We ran r²SCAN on HSE06 geometries on a boron-vacancy complex (Vac_Si–B_Si) in diamond cubic silicon (0 charge state, S = 1/2, symmetry close to Cs) and found that its net unpaired spin on all boron atoms combined is 0.01 electrons and its net unpaired spin on all silicon atoms combined is 0.99 electrons.